First-principles data

Calculations on Sc2GaC [P63/mmc] with r2SCAN meta-GGA yield a net spin moment of 0.00 μ_B/atom.